{"compound": "amorphous SiO2 with 4.1 OH per nm²", "system": "gain peak (mostly the rock of CH3 bonded to N) in the infrared difference spectrum (after less before, reacting groups only, field normal to the surface, 20 cm-1 line width) of the step O-H* + SiMe2(NMe2)2 → O-SiMe(NMe2)2* + CH4, 1.5 nm² cell", "method": "r²SCAN+rVV10", "remark": "such values missed their lab check in r2SCAN+rVV10; one small patch, and a learned potential made the glass; the product may have lower forms", "harmonic normal-mode frequency [cm-1]": 1271}